Calculated properties

Q: What does PBEsol on HSE06 geometries give for the point defect Cu_{Hf} in baddeleyite-type HfO2 (charge 0, spin 1/2, about C1 symmetry, nucleus: Hf with 7 O at 2.04 to 2.25 Å, 3.49 Å from the atom with the most spin) (remark: hardly checked against measurements for such a metal; a lower, rearranged state exists; the isotropic part lacks core polarization)?
A: The isotropic component of the ¹⁷⁷Hf hyperfine tensor is -6.81 MHz and the ¹⁷⁷Hf anisotropic hyperfine parameter b (A∥ = a + 2b) is 0.37 MHz.